Al2 Ge1 Ti1 (space group I4/mmm) | r2SCAN | D_calc: 4.68 g/cm3 | ΔE vs. competing phases: 86 meV atom⁻¹ | E_coh per atom: 4.26 eV per atom | DOS at the Fermi level: 0.49 per eV per atom